Computed values

formula & space group & method & theoretical band-gap energy [eV] \\
\hline
parkerite-type Rh$_3$Bi$_2$Se$_2$ & - & r²SCAN & 0.00 \\
PtGeP & #198 & r²SCAN & 0.00 \\